crystal  space group  system  theory  remark  result
ordered Cd0.6Zn0.4S0.6Se0.4  Cm  -  r²SCAN  -  volume 24.2 Å³ per atom
lead nickel oxide PbNi2O3  Cmmm  at a pressure of 2 GPa  LDA  -  total magnetic moment per atom 0.08 μ_B/atom
lanthanum silver manganese oxide La4AgMnO8  Cmmm  -  r²SCAN  -  maximum atom-resolved spin moment 3.690 Bohr magnetons
Hf2TiS6  -  sheet, -0.75% biaxial strain in its plane  PET-OMat-S (machine-learned potential)  -  strain energy 1.253 meV atom⁻¹; mean in-plane stress (σxx + σyy)/2 (negative in compression) -0.739 N/m
rhenium molybdenum telluride ReMoTe4  P-6m2  -  rev-vdW-DF2  -  ρ 8.583 g/cm³; average nearest-neighbor distance 2.718 angstrom; a-axis length 3.594 angstrom; unit-cell parameter c 13.71 angstrom; average distance from the Re site to its 6 nearest neighbors 2.694 angstrom
ordered Sn0.5Ge0.5Se0.5Te0.5  Pmn21  under uniaxial strain of +2% in the [001] direction  rev-vdW-DF2  -  volume 28.0 Å³ per atom
germanium(II) selenide  P63/mmc  -  r²SCAN+rVV10  doubtful: it includes the strain energy of another functional's geometry  energy relative to the R3m phase 106.9 meV atom⁻¹
ordered CdS0.5Se0.5  R3m  (0001) biaxial strain, ε = +1%  GGA-PBEsol  -  lowest q = 0 optical phonon frequency ν_opt (minus sign if imaginary) 38.39 cm⁻¹